| compound | symmetry | system | measured | functional | remark | result |
|---|---|---|---|---|---|---|
| monoclinic hafnia | P2₁/c | vacancy-W pair (Vac_O–W_Hf), ground-state configuration in each charge state | - | DD-r²SCAN | its two charges lie on unlike sites or axes; not checked against measurements | transition level above valence band (0/-1) 5.07 eV; pressure coefficient of the transition level's height above the valence band (0/-1) 31 meV/GPa; pressure coefficient of the transition level's depth below the conduction band (0/-1) -23 meV/GPa |
| 4H-SiC | P63mc | W on Si's site, on the quasi-cubic site of Si, net spin 1 μB at charge +1 and 2 μB at charge 0 | SiC (4H, P63mc): defect level below the conduction band = 1.45 eV (for W, deep donor (+/0), approximate optical photoionization threshold, photo-induced absorption threshold) | HISS | this method missed its lab check | transition level above valence band (+1/0) 1.89 eV; transition level below conduction band (+1/0) 1.80 eV |